formula; space group; theory; net magnetic moment μ [Bohr magnetons per atom]
AgPdZr₂F₁₁; C2/m; r²SCAN; 0.00